Task: estimate the r2SCAN result for AlGa5P4As2 (Cm).
Answer: mh* (harmonic average over directions) 0.219 m₀

Q: What does SCAN give for KCsH2Br4 (I422) (remark: doubtful)?
A: The mh* (harmonic average over directions) is 1.142 m₀.

Q: What does HSE06 give for PtSn4S3Se7 (Cm) (remark: doubtful: differences from other cells or methods may come from unequal k-meshes, smearings or other settings)?
A: The mh* (harmonic average over directions) is 0.607 m₀.

Q: What does PBEsol give for Cd2BaCs2Se4 (C2/m) (remark: doubtful)?
A: The mh* (harmonic average over directions) is 1.167 m₀.

Task: estimate the PBEsol result for KRbSn2S2O (C2/m).
Answer: mh* (harmonic average over directions) 0.243 m₀

Task: estimate the r2SCAN result for Bi2Sb4O8BrCl (I4/mmm).
Answer: mh* (harmonic average over directions) 0.777 m₀, G_VRH 37.99 GPa, Young's modulus (Voigt–Reuss–Hill average) 97.74 GPa, C11 216.2 GPa, C12 42.33 GPa and C13 35.53 GPa

Task: estimate the PBEsol result for BaMgSe2O8 (R-3) (remark: doubtful).
Answer: mh* (harmonic average over directions) 2.691 m₀

Q: What does vdW-DF-cx give for AlAgSTe (Cc)?
A: The mh* (harmonic average over directions) is 0.351 m₀.

Q: What does optB88-vdW give for CaSr4S5 (I4/mmm)?
A: The mh* (harmonic average over directions) is 0.515 m₀.

Q: What does r2SCAN give for K2AuI3Br2 (P-1) (remark: doubtful)?
A: The mh* (harmonic average over directions) is 0.165 m₀.

Task: estimate the r2SCAN result for AuAgCs2Cl4F2 (Fmmm) (remark: doubtful: two programs disagree under PBEsol).
Answer: mh* (harmonic average over directions) 0.561 m₀

Task: estimate the rSCAN result for YLuGe2O7 (C2).
Answer: mh* (harmonic average over directions) 2.258 m₀

Task: estimate the vdW-DF-C09 result for a two-dimensional structure of AlGaSe3 (C2/m) (1 monolayer).
Answer: mh* (harmonic average over directions) 2.802 m₀

Task: estimate the optB88-vdW result for a sheet of LiH2N (C2/c) (1 layer).
Answer: mh* (harmonic average over directions) 1.226 m₀

Q: What does PBEsol give for CaCs2I3Cl (Immm) (remark: doubtful)?
A: The mh* (harmonic average over directions) is 1.413 m₀.

Q: What does LDA give for IrKSe2 (R-3m) (remark: doubtful)?
A: The mh* (harmonic average over directions) is 0.819 m₀.